Simulation summary

Bis(ethylcyclopentadienyl)ruthenium adsorbed on a full inhibitor layer of butanethiol (bound by BuSH → C4H9S* + ½ H2; 6.1 per nm²), less one molecule per cell, on clean (111) surface of copper (1.48 nm² cell, gas at 10 Pa) was studied in transition-state theory on rev-vdW-DF2//r²SCAN+rVV10 (remark: not checked against measurements; with estimated vibrations), where its log10(θ) at adsorption-desorption equilibrium for the intact molecule, 250 °C, reactions ignored equals -8.6. Within transition-state theory on ωB97M-V//r²SCAN+rVV10, tetrakis(tert-butoxo)hafnium adsorbed on a full inhibitor layer of acetic acid (bound by AcOH + OH* → C2H3O2* + H2O; 6.7 per nm²) on OH-terminated amorphous HfO2 (6.7 OH nm⁻²) (1.19 nm² cell, gas at 10 Pa) (remark: not checked against measurements; crowded by its periodic images; one patch of a glass that a learned potential made; with estimated vibrations) is found to have a log10(θ) at adsorption-desorption equilibrium for the intact molecule, 250 °C, reactions ignored of -7.1. Bis(ethylbenzene)molybdenum adsorbed on a full inhibitor layer of acetylacetone (enol) (bound by Hacac + NH2* → C5H7O2* + NH3; 3.4 per nm²) on NH2/NH-terminated amorphous Si3N4 (4.3 NH2/nm², 4.3 NH/nm²) (1.16 nm² cell, gas at 10 Pa) was studied in transition-state theory on optB88-vdW//r²SCAN+rVV10 (remark: not checked against measurements; one patch of a glass that a learned potential made; the slab has a lower form; with estimated vibrations), where its log10(θ) at adsorption-desorption equilibrium for the intact molecule, 250 °C, reactions ignored equals -4.7. Tris(acetylacetonato)iridium adsorbed on a full inhibitor layer of (dimethylamino)trimethylsilane (bound by SiMe3(NMe2) + H* → SiC3H9* + C2H7N; 0.7 per nm²) on methylated amorphous SiO2 with 2.8 Si-CH3/nm² and 1.4 OH/nm² (model of SiOCH) (1.45 nm² cell, gas at 10 Pa) was studied in transition-state theory on HSE06-D3(BJ)//r²SCAN+rVV10 (remark: not checked against measurements; crowded by its periodic images; one patch of a glass that a learned potential made; the slab may have a lower form; with estimated vibrations), where its log10(θ) at adsorption-desorption equilibrium for the intact molecule, 250 °C, reactions ignored equals -4.8.